Calculated properties

At the DFT (PBEsol) level, the band of the rock of CH3 bonded to Si (the lower in wavenumber of 2 such; one mode per cell) at the reacting site after the step O-H* + SiMe2(NMe2)2 → O-SiMe2(NMe2)* + HNMe2 on α-cristobalite SiO2(101) surface with 4.9 single silanol groups per nm² (A_cell = 1.6 nm²) (remark: not checked against measurements; the product may have lower forms; rough, from few k-points) shows an infrared intensity per cell, sum of the two in-plane polarizations of 17 km/mol.